First-principles data

| formula | space group | case | functional | remark | result |
|---|---|---|---|---|---|
| Mo4S3Te5 | Cm | - | GLLB-SC | - | hole mass (harmonic mean over directions) 1.440 m_e |
| Br3CsCuFr3 | Amm2 | - | DFT (PBEsol) | - | hole mass (harmonic mean over directions) 1.560 m_e; shear modulus (Hill average) 4.96 GPa; Young's modulus (Hill average) 12.92 GPa; highest zone-centre vibration of the computed cell 80.69 cm⁻¹; energy of mixing from Fr4CuBr3 and Cs4CuBr3 in the Cmmm structure 1.051 meV/atom; Poisson's ratio (Hill average) 0.301 |
| MgZn2WN4 | I-42m | - | N12 | doubtful | hole mass (harmonic mean over directions) 0.935 m_e |
| Ba3Pb5O8 | I4mm | - | PBEsol+D3 | - | hole mass (harmonic mean over directions) 1.797 m_e |
| Cl2Ti | R3m | freestanding sheet, 1L | DFT-LDA | - | hole mass (harmonic mean over directions) 0.598 m_e |
| O5Si2Zn | Cmcm | - | DFT (r2SCAN) | doubtful | hole mass (harmonic mean over directions) 3.443 m_e |
| Co8P8Te5Se3 | P1 | - | DFT (PBEsol) | doubtful: the gap is so narrow that the bands may be inverted | hole mass (harmonic mean over directions) 0.483 m_e |
| ScGeTaO6 | P42nm | - | r2SCAN+D3(BJ) | - | hole mass (harmonic mean over directions) 1.901 m_e |
| Ga6P5Sb | Cm | - | DFT (PBEsol) | - | hole mass (harmonic mean over directions) 0.185 m_e; shear modulus (Hill average) 46.80 GPa; Young's modulus (Hill average) 115.4 GPa; Poisson's ratio (Hill average) 0.233; Vickers hardness (empirical estimate) 7.067 GPa |
| PtS2 | R-3m | freestanding sheet, 3 layers thick | SCAN | - | hole mass (harmonic mean over directions) 0.847 m_e |
| SeTeZn2 | Cm | - | DFT (PBEsol) | - | hole mass (harmonic mean over directions) 0.196 m_e; shear modulus (Hill average) 26.21 GPa; Young's modulus (Hill average) 68.14 GPa; Poisson's ratio (Hill average) 0.300; longitudinal speed of sound in a polycrystal 4.049 km/s |
| VPO5 | P4/nmm | sheet, 1 layer | TASK | - | hole mass (harmonic mean over directions) 1.625 m_e |
| Ag2S4SiZn | Fmm2 | - | DFT (PBEsol) | doubtful | hole mass (harmonic mean over directions) 1.005 m_e |
| MgZnTe2 | Fdd2 | - | hybrid DFT (HSE06) | - | hole mass (harmonic mean over directions) 0.327 m_e |
| AsBaBiCaCd | Cmc21 | - | DFT (r2SCAN) | - | hole mass (harmonic mean over directions) 0.159 m_e |
| CsRb2Ag3BiSb | R3m | - | SCAN+rVV10 | - | hole mass (harmonic mean over directions) 0.568 m_e |